Relaxed structures from a DFT study of Zn on Al's site at the Al core of the 30° Shockley partial in AlSb (F-43m)

They can include metastable forms and reference structures, such as a clean host or a free molecule. Learned potentials proposed many of the starting structures, and made any amorphous part.

The defect in the dipole's cell (Al287Sb288Zn, net moment 1 μB), relaxed in r2SCAN:
576
Lattice="23.3494 -21.4254 1.0394 22.1577 21.4254 -0.9375 0 0 17.4789" pbc="T T T"
Sb 13.612 10.249 -0.398
Al 16.152 11.138 -0.268
Al 31.295 11.138 -0.327
Sb 18.732 6.684 -0.21
Sb 26.311 6.669 -0.172
Al 21.261 7.564 -0.172
Al 28.825 7.556 -0.227
Sb 21.23 10.238 -0.191
Sb 28.79 10.227 -0.238
Al 23.755 11.124 -0.185
Sb 16.178 13.821 -0.248
Sb 23.754 13.799 -0.151
Al 18.718 14.707 -0.167
Al 26.272 14.688 -0.182
Sb 23.872 3.105 -0.083
Al 18.803 4.013 -0.135
Al 26.385 3.997 -0.105
Sb 18.781 17.383 -0.086
Sb 26.297 17.363 -0.102
Al 21.318 18.288 -0.051
Sb 14.12 -0.487 0.137
Al 24.003 0.434 0.051
Al 16.576 0.458 0.05
Al 14.142 -3.169 0.299
Al 29.268 -3.122 0.266
Sb 31.908 -7.567 0.427
Sb 34.465 -3.919 0.428
Al 11.685 -6.867 0.499
Al 34.44 -6.62 0.527
Sb 11.712 -4.237 0.506
Sb 9.136 -7.632 0.641
Al 6.642 -3.152 0.769
Al 37.021 -3.034 0.903
Sb 6.696 -0.459 0.928
Al 4.246 0.484 1.037
Sb 44.865 -0.455 1.141
Al 42.347 0.443 1.164
Sb 37.157 -0.385 1.31
Sb 4.608 3.141 1.315
Al 7.175 4.01 1.392
Sb 7.237 6.69 1.494
Al 37.59 4.096 1.596
Sb 37.617 6.755 1.661
Al 9.788 7.547 1.702
Sb 12.441 3.074 1.826
Sb 35.086 3.25 1.828
Al 32.59 7.616 1.812
Sb 32.57 10.277 1.833
Al 12.343 11.172 1.762
Sb 14.912 6.683 1.869
Sb 30.096 6.679 1.948
Sb 17.429 10.25 1.93
Sb 10.436 -0.67 1.995
Al 14.969 4.006 1.954
Al 30.16 4.004 2.025
Sb 22.528 6.671 2.021
Al 17.448 7.572 1.959
Al 25.05 7.556 2.014
Sb 25.014 10.229 1.997
Al 19.962 11.134 1.989
Al 27.532 11.114 1.955
Sb 19.975 13.81 2.021
Sb 27.521 13.785 1.985
Al 22.503 14.702 2.042
Sb 20.079 3.115 2.073
Sb 27.655 3.106 2.083
Al 22.602 3.999 2.09
Sb 22.554 17.378 2.127
Al 25.078 18.282 2.108
Sb 25.303 -0.46 2.232
Sb 32.736 -0.456 2.161
Al 27.812 0.434 2.204
Al 22.907 -17.396 2.347
Sb 17.736 -0.449 2.296
Al 12.821 0.448 2.253
Al 20.244 0.447 2.252
Sb 20.389 -18.302 2.375
Sb 22.988 -14.718 2.435
Al 25.515 -13.827 2.449
Sb 22.929 -4.014 2.379
Al 17.879 -3.122 2.405
Al 25.45 -3.13 2.388
Al 17.971 -13.8 2.501
Sb 17.977 -11.129 2.532
Sb 25.544 -11.149 2.482
Al 28.076 -10.264 2.531
Al 20.493 -10.246 2.482
Sb 20.47 -7.572 2.466
Sb 28.07 -7.586 2.504
Al 15.421 -6.705 2.549
Al 22.99 -6.687 2.451
Sb 15.378 -4.03 2.499
Sb 30.562 -4.016 2.49
Al 33.088 -3.083 2.54
Al 30.602 -6.693 2.586
Al 10.399 -3.284 2.618
Al 35.07 0.696 2.619
Sb 33.165 -11.182 2.691
Al 12.937 -10.287 2.674
Sb 12.921 -7.624 2.709
Sb 35.716 -7.557 2.742
Al 7.874 -6.759 2.841
Sb 7.885 -4.094 2.902
Al 38.266 -6.697 2.971
Al 8.16 0.457 2.998
Sb 38.323 -4.021 3.05
Al 40.882 -3.135 3.149
Sb 3.067 -0.46 3.224
Al 0.569 0.458 3.275
Sb 41.131 -0.464 3.359
Al 38.623 0.396 3.439
Sb 8.501 3.082 3.56
Sb 38.797 3.099 3.736
Al 11.077 3.911 3.943
Sb 11.074 6.615 3.917
Al 36.367 7.621 3.863
Al 33.877 4.177 4.014
Sb 33.832 6.817 4.004
Al 13.609 7.554 4.03
Sb 13.611 10.248 3.972
Al 31.312 11.134 4.041
Al 28.836 7.566 4.138
Sb 28.799 10.238 4.13
Al 16.152 11.137 4.106
Sb 16.173 13.819 4.13
Sb 16.257 3.114 4.18
Sb 31.433 3.107 4.194
Al 18.793 4.003 4.238
Sb 18.725 6.677 4.16
Sb 26.323 6.67 4.196
Al 21.255 7.562 4.197
Sb 21.23 10.238 4.176
Al 23.756 11.127 4.184
Sb 23.764 13.805 4.215
Al 18.712 14.703 4.209
Al 26.286 14.697 4.186
Sb 23.88 3.108 4.285
Al 26.392 3.996 4.263
Sb 18.768 17.38 4.3
Sb 26.338 17.377 4.262
Al 21.304 18.283 4.326
Sb 21.544 -0.452 4.426
Sb 29.022 -0.463 4.434
Al 24.05 0.438 4.413
Al 31.52 0.412 4.367
Al 16.41 0.45 4.447
Sb 24.159 -18.29 4.526
Al 26.696 -17.388 4.545
Al 19.139 -17.404 4.579
Sb 26.778 -14.711 4.637
Al 21.728 -13.824 4.628
Sb 24.257 -7.581 4.644
Sb 19.152 -4.016 4.587
Sb 26.73 -4.025 4.595
Al 21.663 -3.123 4.556
Al 29.255 -3.127 4.64
Sb 13.88 -0.469 4.563
Sb 19.212 -14.722 4.666
Al 29.317 -13.826 4.708
Sb 21.749 -11.146 4.664
Sb 29.358 -11.143 4.729
Al 16.721 -10.251 4.728
Al 24.273 -10.257 4.663
Sb 16.698 -7.581 4.719
Al 19.21 -6.688 4.653
Al 26.786 -6.699 4.674
Al 14.099 -3.139 4.673
Sb 14.214 -11.151 4.83
Sb 31.916 -7.56 4.793
Sb 34.483 -3.908 4.785
Al 31.898 -10.255 4.85
Al 11.626 -6.696 4.876
Al 34.45 -6.614 4.891
Sb 11.591 -3.998 4.89
Sb 9.131 -7.622 5.011
Al 6.706 -3.157 5.132
Al 37.07 -3.096 5.239
Sb 6.969 -0.474 5.236
Al 35.11 0.718 5.239
Al 4.437 0.454 5.364
Sb 44.813 -0.46 5.542
Al 42.314 0.452 5.6
Sb 37.435 -0.47 5.678
Sb 4.636 3.126 5.672
Al 7.192 4.002 5.74
Al 37.613 4.084 5.942
Sb 7.247 6.684 5.851
Sb 37.631 6.746 6.022
Sb 35.124 3.233 6.145
Al 9.794 7.547 6.064
Al 12.343 11.174 6.131
Sb 12.4 3.048 6.218
Sb 14.899 6.664 6.243
Al 32.586 7.622 6.218
Sb 32.569 10.282 6.22
Al 14.946 3.981 6.332
Sb 30.093 6.682 6.319
Al 17.439 7.558 6.329
Sb 17.427 10.236 6.298
Al 27.53 11.11 6.324
Sb 20.084 3.116 6.439
Al 30.157 4.007 6.358
Sb 22.53 6.672 6.388
Al 25.051 7.556 6.378
Sb 25.012 10.228 6.365
Al 19.961 11.125 6.357
Sb 19.98 13.802 6.387
Sb 27.514 13.78 6.36
Al 22.508 14.698 6.408
Sb 32.971 -0.392 6.507
Sb 27.653 3.106 6.456
Al 22.605 4 6.457
Sb 22.565 17.375 6.488
Al 25.088 18.286 6.464
Sb 17.763 -0.454 6.596
Sb 25.288 -0.461 6.63
Al 20.263 0.448 6.582
Al 27.792 0.435 6.612
Al 22.905 -17.39 6.721
Sb 20.381 -18.295 6.754
Sb 22.985 -14.713 6.806
Al 25.511 -13.816 6.82
Sb 20.469 -7.573 6.842
Al 22.989 -6.689 6.824
Sb 15.38 -4.036 6.84
Sb 22.927 -4.015 6.756
Al 17.88 -3.125 6.76
Al 25.448 -3.131 6.762
Al 12.666 0.429 6.805
Al 17.981 -13.802 6.866
Sb 17.979 -11.131 6.905
Sb 25.546 -11.139 6.851
Al 28.08 -10.254 6.903
Al 20.495 -10.247 6.855
Sb 28.081 -7.573 6.872
Al 15.426 -6.709 6.904
Sb 30.591 -3.992 6.851
Al 33.123 -3.046 6.895
Al 12.935 -10.288 7.013
Sb 12.924 -7.627 7.006
Al 30.617 -6.676 6.952
Sb 33.167 -11.182 7.058
Sb 35.711 -7.554 7.114
Al 7.867 -6.769 7.219
Al 10.372 -3.279 7.192
Sb 7.862 -4.107 7.308
Al 38.261 -6.699 7.352
Sb 38.309 -4.018 7.445
Al 40.868 -3.132 7.536
Sb 3.121 -0.454 7.52
Al 0.621 0.459 7.599
Al 8 0.485 7.551
Sb 10.369 -0.662 7.806
Sb 41.067 -0.455 7.793
Al 38.568 0.486 7.907
Sb 8.461 3.113 7.95
Sb 38.791 3.156 8.126
Al 36.37 7.618 8.226
Al 11.054 3.926 8.324
Sb 11.064 6.625 8.289
Sb 13.611 10.248 8.339
Al 33.882 4.045 8.362
Sb 33.864 6.72 8.368
Al 13.604 7.554 8.399
Al 31.294 11.138 8.412
Sb 16.277 3.115 8.546
Sb 18.731 6.685 8.53
Al 28.825 7.556 8.508
Sb 21.23 10.238 8.546
Sb 28.79 10.227 8.5
Al 16.155 11.128 8.473
Sb 16.184 13.808 8.495
Sb 31.403 3.135 8.558
Al 18.802 4.013 8.604
Al 26.387 3.997 8.631
Sb 26.31 6.669 8.567
Al 21.26 7.565 8.565
Al 23.754 11.124 8.553
Sb 23.754 13.799 8.588
Al 18.723 14.698 8.575
Al 26.272 14.689 8.557
Sb 26.297 17.364 8.637
Al 31.65 0.478 8.666
Sb 23.873 3.106 8.656
Sb 18.79 17.374 8.661
Al 21.328 18.283 8.692
Sb 21.493 -0.452 8.805
Sb 29.134 -0.451 8.782
Al 24.005 0.435 8.791
Al 16.574 0.458 8.789
Sb 24.173 -18.29 8.887
Al 26.709 -17.389 8.901
Al 21.648 -3.123 8.927
Sb 14.118 -0.487 8.876
Al 19.153 -17.392 8.965
Sb 19.215 -14.713 9.04
Sb 26.783 -14.713 8.997
Al 21.733 -13.82 9.002
Sb 21.755 -11.142 9.034
Al 24.278 -10.253 9.034
Sb 24.267 -7.576 9.014
Al 19.196 -6.687 9.024
Al 26.795 -6.69 9.042
Sb 19.134 -4.013 8.959
Sb 26.746 -4.014 8.963
Al 14.141 -3.168 9.038
Al 29.277 -3.122 9.002
Al 29.324 -13.837 9.071
Sb 29.359 -11.151 9.096
Al 16.71 -10.254 9.098
Sb 16.681 -7.58 9.092
Sb 14.193 -11.137 9.197
Al 31.898 -10.259 9.219
Sb 31.912 -7.563 9.164
Al 11.683 -6.865 9.239
Sb 11.711 -4.236 9.246
Sb 34.463 -3.911 9.162
Al 34.444 -6.618 9.266
Sb 9.135 -7.632 9.381
Al 6.641 -3.151 9.507
Al 37.034 -3.092 9.632
Sb 6.696 -0.458 9.666
Al 4.247 0.485 9.775
Sb 44.902 -0.462 9.891
Al 42.403 0.448 9.95
Sb 37.259 -0.429 10.064
Sb 4.607 3.142 10.054
Al 7.174 4.01 10.13
Sb 7.236 6.69 10.233
Al 37.611 4.088 10.359
Sb 37.627 6.748 10.394
Al 9.788 7.545 10.441
Al 32.588 7.618 10.549
Al 12.343 11.167 10.5
Sb 12.44 3.074 10.565
Sb 35.099 3.265 10.587
Sb 14.911 6.682 10.608
Sb 32.569 10.279 10.573
Sb 10.435 -0.668 10.732
Al 14.968 4.006 10.693
Sb 30.095 6.682 10.687
Al 17.448 7.57 10.701
Sb 17.429 10.247 10.674
Sb 25.012 10.23 10.736
Al 19.964 11.129 10.729
Al 27.53 11.115 10.693
Sb 27.52 13.786 10.724
Sb 20.077 3.115 10.812
Sb 27.654 3.107 10.821
Al 22.6 4 10.827
Al 30.156 4.008 10.756
Sb 22.526 6.672 10.76
Al 25.047 7.558 10.751
Sb 19.978 13.805 10.763
Al 22.505 14.698 10.783
Al 25.081 18.281 10.85
Al 27.819 0.436 10.939
Sb 22.558 17.374 10.872
Sb 25.309 -0.459 10.97
Sb 17.732 -0.449 11.034
Sb 32.79 -0.449 10.952
Al 12.82 0.448 10.992
Al 20.24 0.447 10.988
Sb 20.404 -18.298 11.125
Al 22.922 -17.391 11.09
Sb 22.931 -4.014 11.118
Al 17.878 -3.121 11.144
Al 25.453 -3.129 11.126
Sb 22.992 -14.715 11.177
Al 17.981 -13.803 11.242
Al 25.519 -13.824 11.189
Sb 25.546 -11.146 11.221
Al 20.495 -10.247 11.222
Sb 20.471 -7.573 11.205
Sb 28.074 -7.581 11.243
Al 22.992 -6.687 11.19
Sb 15.377 -4.03 11.238
Sb 30.57 -4.01 11.228
Sb 17.979 -11.132 11.271
Al 28.079 -10.261 11.27
Al 15.421 -6.705 11.288
Al 30.608 -6.691 11.324
Al 33.105 -3.099 11.296
Al 35.151 0.705 11.29
Sb 33.164 -11.183 11.43
Al 12.936 -10.286 11.412
Sb 12.921 -7.623 11.448
Al 10.398 -3.282 11.357
Sb 35.715 -7.562 11.481
Al 7.872 -6.757 11.579
Sb 7.884 -4.093 11.641
Al 38.268 -6.713 11.71
Al 8.159 0.457 11.737
Sb 38.328 -4.038 11.792
Al 40.89 -3.147 11.897
Sb 3.082 -0.462 11.968
Al 0.589 0.457 12.029
Sb 41.171 -0.479 12.122
Al 38.683 0.406 12.209
Sb 8.5 3.082 12.299
Sb 38.818 3.103 12.494
Al 36.373 7.617 12.599
Al 11.077 3.91 12.682
Sb 11.074 6.614 12.656
Sb 33.834 6.822 12.742
Sb 13.611 10.247 12.712
Al 33.859 4.186 12.764
Al 13.609 7.552 12.77
Al 16.15 11.138 12.848
Al 31.309 11.138 12.778
Sb 16.257 3.114 12.919
Sb 31.417 3.121 12.937
Sb 18.724 6.677 12.901
Sb 26.319 6.673 12.934
Al 21.255 7.562 12.937
Al 28.832 7.57 12.876
Sb 21.23 10.237 12.917
Sb 28.797 10.241 12.868
Al 23.756 11.126 12.924
Sb 16.171 13.821 12.876
Al 18.713 14.698 12.95
Al 26.286 14.696 12.926
Sb 23.876 3.109 13.021
Al 18.792 4.002 12.978
Al 26.386 3.999 12.999
Sb 23.765 13.803 12.957
Sb 18.769 17.371 13.047
Sb 26.339 17.376 13.004
Al 24.043 0.439 13.145
Al 31.512 0.434 13.122
Al 21.303 18.281 13.069
Sb 21.539 -0.453 13.161
Sb 29.023 -0.464 13.171
Al 16.408 0.45 13.186
Sb 24.163 -18.29 13.272
Al 19.163 -17.402 13.336
Al 26.698 -17.387 13.287
Sb 19.151 -4.017 13.325
Sb 26.732 -4.023 13.334
Al 21.662 -3.124 13.294
Sb 13.879 -0.469 13.302
Sb 19.216 -14.72 13.411
Sb 26.779 -14.711 13.378
Al 21.733 -13.822 13.371
Al 29.317 -13.828 13.448
Sb 21.75 -11.144 13.404
Al 24.274 -10.256 13.403
Sb 24.258 -7.58 13.384
Al 19.21 -6.689 13.392
Al 26.788 -6.698 13.414
Al 14.098 -3.139 13.412
Al 29.259 -3.129 13.38
Sb 29.356 -11.145 13.469
Al 16.721 -10.251 13.467
Sb 16.698 -7.582 13.457
Sb 31.91 -7.567 13.534
Sb 34.474 -3.936 13.534
Sb 14.214 -11.153 13.564
Al 31.896 -10.26 13.59
Al 11.625 -6.694 13.615
Al 34.446 -6.637 13.636
Sb 11.59 -3.997 13.629
Sb 9.13 -7.619 13.749
Al 6.707 -3.157 13.873
Al 37.047 -3.105 13.958
Sb 6.974 -0.474 13.978
Al 4.443 0.453 14.109
Al 35.088 0.717 14.121
Sb 44.822 -0.462 14.285
Sb 37.418 -0.483 14.388
Al 42.321 0.441 14.381
Sb 4.637 3.126 14.414
Al 7.193 4.001 14.481
Sb 7.247 6.684 14.591
Al 37.64 4.083 14.717
Sb 37.628 6.746 14.759
Al 9.794 7.546 14.804
Sb 35.125 3.254 14.886
Al 12.344 11.171 14.872
Sb 12.4 3.048 14.958
Sb 14.899 6.664 14.983
Al 32.582 7.629 14.956
Sb 17.427 10.238 15.04
Sb 32.567 10.287 14.956
Al 14.946 3.981 15.073
Al 30.141 4.017 15.106
Sb 22.53 6.672 15.128
Sb 30.088 6.689 15.057
Al 17.439 7.559 15.07
Al 25.05 7.556 15.119
Sb 25.012 10.228 15.105
Al 19.962 11.125 15.099
Al 27.53 11.11 15.065
Sb 19.979 13.801 15.13
Sb 27.515 13.78 15.1
Al 22.507 14.698 15.149
Sb 20.084 3.115 15.179
Sb 27.642 3.108 15.192
Al 22.605 4 15.196
Sb 22.564 17.374 15.23
Al 25.087 18.285 15.205
Sb 17.762 -0.454 15.335
Sb 32.931 -0.413 15.263
Al 20.262 0.447 15.321
Al 27.77 0.436 15.341
Sb 25.272 -0.463 15.36
Sb 20.383 -18.299 15.514
Al 22.902 -17.391 15.467
Sb 22.986 -14.713 15.55
Sb 22.925 -4.016 15.494
Al 17.88 -3.126 15.499
Al 25.446 -3.132 15.501
Al 12.667 0.429 15.545
Al 17.98 -13.799 15.61
Al 25.511 -13.817 15.561
Sb 17.978 -11.129 15.644
Sb 25.546 -11.139 15.591
Al 28.079 -10.255 15.643
Al 20.495 -10.246 15.595
Sb 20.468 -7.573 15.581
Sb 28.079 -7.575 15.613
Al 15.426 -6.709 15.643
Al 22.988 -6.689 15.563
Sb 15.38 -4.036 15.579
Sb 30.585 -3.996 15.595
Al 33.123 -3.073 15.65
Al 12.936 -10.289 15.749
Sb 12.924 -7.628 15.743
Al 30.615 -6.68 15.694
Sb 33.167 -11.183 15.799
Sb 35.712 -7.558 15.858
Al 10.373 -3.279 15.932
Al 7.867 -6.768 15.959
Sb 7.863 -4.107 16.049
Al 38.254 -6.673 16.089
Sb 38.295 -3.989 16.188
Al 40.86 -3.107 16.268
Sb 3.122 -0.455 16.263
Al 0.62 0.456 16.344
Al 8.002 0.485 16.294
Sb 10.37 -0.662 16.549
Sb 40.969 -0.44 16.496
Zn 38.49 0.526 16.694
Sb 8.462 3.113 16.691
Sb 38.786 3.138 16.887
Sb 11.065 6.625 17.03
Al 36.368 7.619 16.967
Al 11.055 3.926 17.064
Al 33.867 4.054 17.119
Sb 33.858 6.726 17.099
Al 13.605 7.556 17.14
Sb 16.279 3.114 17.286
Sb 31.389 3.137 17.293
Al 31.593 0.477 17.411
Sb 21.491 -0.452 17.543
Sb 29.092 -0.454 17.506
Sb 24.173 -18.292 17.63
Al 26.708 -17.391 17.642
Al 19.118 -17.379 17.707
Sb 26.782 -14.714 17.737
Al 21.731 -13.814 17.742
Sb 19.133 -4.013 17.698
Sb 26.74 -4.016 17.702
Al 21.647 -3.123 17.666
Sb 19.216 -14.703 17.782
Al 29.324 -13.838 17.81
Sb 29.358 -11.153 17.836
Sb 21.756 -11.138 17.774
Al 16.708 -10.252 17.838
Al 24.278 -10.251 17.774
Sb 16.68 -7.579 17.831
Sb 24.265 -7.576 17.753
Al 19.195 -6.687 17.764
Al 26.793 -6.692 17.782
Sb 14.191 -11.136 17.934
Al 31.896 -10.261 17.959
